DFT results

| crystal | space group | case | theory | calculated energy band gap [eV] | experiment |
|---|---|---|---|---|---|
| rhombohedral Bi2Se3 (bismuth selenide) | R-3c, rhombohedral | no spin | r²SCAN+rVV10 | 0.82 | Bi2Se3 (rhombohedral, R-3m): band gap 0.3 eV (single crystal) |